Computed values

crystal  space group  system  functional  remark  result
monoclinic HfO₂(001) film on an amorphous SiO₂ substrate  -  O atom (bonded to 2 Si at 1.62 to 1.64 Å with an angle of 146°; 1.8 Å from the defect's centre; 2.6 Å into the amorphous SiO2 from the interface) at interstitial H (charge +1; 1.7 Å into the amorphous SiO2 from the interface) in a stack  r2SCAN ΔSCF on HSE06 geometries  atoms' shifts narrowly missed their lab check; one small model of the interface; includes this model's interface dipole  O 1s core-level shift relative to the mean binding energy inside the defect-free monoclinic HfO₂ 2.52 eV
beta-Si3N4  P63/m  C on Si's site next to Ge on Si's site, net spin 1 μB at charge -1 and 0 μB at charge -2  DD-r2SCAN  such values missed their lab check  vertical PL energy, conduction band electron captured by the defect at q = -1 0.53 eV; E_abs for electron photoemission to the conduction band from q = -2 (vertical) 4.12 eV; E_em^vert (h⁺ capture, initial q = -2) 2.83 eV; vertical valence-band-to-defect transition energy, initial charge -1 6.42 eV
Zr(C2H4)CpCl2 adsorbed on Al-terminated D023-ZrAl3(110)  -  -  rev-vdW-DF2  -  maximum Zr–Cl bond distance in the adsorbate 2.67 Å
the reaction CoCp(CO)2* → Co(cyclo[CCHCHCHCH])(CO)2* + H* on Si-terminated CoSi2(111) precovered with 5.4 CH3 per nm²  -  1.49 nm² cell  r2SCAN+rVV10//rev-vdW-DF2  the same calculation in rev-vdW-DF2 missed its lab check on clean surfaces' barriers; the surface itself rearranges  intrinsic activation energy of the surface step, from the adsorbed reactant 1.05 eV; transition-state energy referenced to the vapour-phase reactant -0.20 eV
clean hexagonal La₂O₃(0001) after uptake of 1.7 HF/nm²  -  removal of one surface atom as H2O(g), 1.20 nm² cell  HSE06//r2SCAN+rVV10  not checked against measurements; a rebuilt layer, which a real surface needn't reach; an upper bound  energy cost of removal at the easiest site found, with any ligands abstracted from the surface 1.21 eV
bare a-HfO₂ surface  -  reacted SiMe3Cl (split into C3H9Si (on O) and Cl (on Hf)), coverage 0.84 per nm²  r2SCAN on r2SCAN+rVV10 geometries  one small patch, and a learned potential made the glass; other products may be lower  vacuum-level shift upon adsorption (vs. the adsorbate-free surface) -0.14 eV
reaction Hf(N(CH3)2)3(Cp)* → Hf(cyclo[CCHCHCHCH])(N(CH3)2)3* + H* on Hf/N-terminated HfN(100)  -  -  rev-vdW-DF2  -  C–H distance in the transition state, breaking bond 1.55 Å; magnitude of the TS imaginary frequency with the slab atoms held fixed 1035 cm-1; net adsorbate charge at the transition state from Bader analysis -1.36 e; change in forward activation energy on including zero-point energy -0.25 eV
SiH2Cl2 adsorbed on bare Ru(10-10)  -  coverage 1.09 per nm², reacted: split into SiH (on Ru), H (on Ru) and 2 × Cl (on Ru), 1 Si-H and 2 Si-Cl bonds opened  vdW-DF2  the same calculation in r2SCAN+rVV10 missed its lab check; other products may be lower  E_ads for reactive adsorption from the gas phase (negative if exothermic) -2.90 eV
cubic NbC  No. 225  Pt hopping between interstitial positions  r2SCAN  -  Bader charge on Pt at the saddle point -0.41 e; transition-state platinum magnetic moment 0 μ_B; relaxation volume at the saddle point 26.9 Å3; minimum Pt-C distance at the transition state 1.96 Å; minimum Pt-Nb distance at the transition state 2.24 Å
aqueous cleavage of the Si-P bond of SiH2(OH)-PH2 (a cluster model of phosphorus-doped silicon) by HF with H3O⁺  -  3 further explicit waters, etchant at 1 mol/L, its parts already together, associative path  ωB97M-V/SMD//B3LYP-D4  this method missed its lab check; no saddle was found, so a constrained structure stands in for it  electronic energy of TS3 (Si–O bond formation) relative to separated reactants -47.0 kJ mol⁻¹
rutile (TiO₂)  -  H interstitial defect (Hᵢ), net spin 0 μB at charge +1 and 1 μB at charge 0  HSE06  depends on the cell's size; the host also self-traps holes; such barriers missed their lab check, and real ones can be far lower  classical thermal barrier for hole capture from the 1D configuration-coordinate model, starting charge state 0 1.67 eV
CCHCH2CHCCHCO adsorbed on Pt(111)  -  -  RPBE//rev-vdW-DF2  the same calculation in rev-vdW-DF2 missed its lab check  E_f [CH₄(g)/H₂O(g)/H₂(g) reference] 9.67 eV
zircon (ZrSiO₄)  -  N–Y complex (NO–YZr), charge 0, spin 1, about Cs symmetry, nucleus: Zr with 7 O at 2.06 to 2.30 Å and 1 N at 2.26 Å, 2.26 Å from the atom with the most spin  HSE06  the isotropic part lacks core polarization  anisotropic component (A∥ − A_iso)/2 of the ⁹¹Zr hyperfine tensor 0.49 MHz
amorphous Ga-Zn-O with Ga:Zn = 1:1  -  O atom (bonded to 2 Ga and 1 Zn; 2.83 Å from the defect) at an O vacancy holding two H (charge +2; as one H on metal and a hydroxyl; the missing O was bonded to 2 Ga and 1 Zn; nearest metals Zn at 1.7 Å, Ga at 1.8 Å, Ga at 3.0 Å, Ga at 3.1 Å and Ga at 3.6 Å)  r2SCAN  not checked against measurements; a learned potential made the glass; includes a lasting rearrangement of the glass; without the cell's charged background, about 0.2 eV higher per unit of positive charge; with the core hole its sign may differ  initial-state ΔBE(O 1s) vs. the O mean in the defect-free film -0.06 eV; O 1s binding energy shift in the initial-state approximation, relative to the same atom without the defect 0.08 eV
unsupported (110) slab of rutile GeO₂ (space group P42/mnm) containing 6 cation layers  -  2×1 cell, bare, doped with 2 Y for Ge and 1 O vacancy per 36 Å² cell, dopants in the outermost cation layer  r2SCAN on r2SCAN+rVV10 geometries  the same calculation in r2SCAN+rVV10 missed its lab check  energy of segregation from the film centre (negative if exothermic) -1.283 eV per Y
MFM capacitor at V = 0 (film: Pca21 ZrO₂ (001), both electrodes: W (110))  -  8 cation planes thick, bcc W strained to fit the film, abrupt single-domain model, polarization counted from cubic fluorite, with 1/2 O removed and 1/2 F added for each outermost cation at its top interface, polarized away from the top interface  HSE06 band edges on the r2SCAN+rVV10 line-up  this method missed its lab check  Schottky barrier for electrons Φ_Bn (P away from the contact) 1.81 eV; Schottky barrier for electrons Φ_Bn (P toward the contact) 2.32 eV; hole SBH at the interface on the tail side of the polarization vector 3.74 eV; φ_Bp at the interface where P points from the film into the electrode 3.23 eV